Computed values

Within PBEsol, the (1 1 0) face of TaW2Mo4 in I4mm (6.7 Å slab) is found to have a work function of 4.78 eV.
Within WC, the (1 0 0) face of Zr2AuAl2 in P4/mbm (13.1 Å slab) is found to have a work function of 3.46 eV.
Within LDA, the (10-10) face of Zr3Co2PdAl3 in P-62m (6.0 Å slab) is found to have a work function of 3.80 eV.
Within BEEF-vdW, the (10-11) surface of Y4Rh2Au in R-3m (4.1 Å film) is found to have a work function of 2.61 eV.
The (1 0 0) face of LaIrGe2Si in I4mm (8.8 Å slab) was studied in MS0, where its work function equals 4.17 eV.
A film, in (10-10) orientation, of Co2Ni2Cu (roughly 8 angstroms thick, using the ordered phase's crystallographic axes, outermost nickel atoms replaced by palladium) was studied in r2SCAN, where its work function equals 4.39 eV.
The (1 1 0) face of Rh3CoGa4 in P4/mmm (8.4 Å slab) was studied in r2SCAN, where its work function equals 4.80 eV.
Within r2SCAN, the (10-11) surface of Hf6Zn7 in R-3m (4.4 Å film) is found to have a work function of 3.61 eV.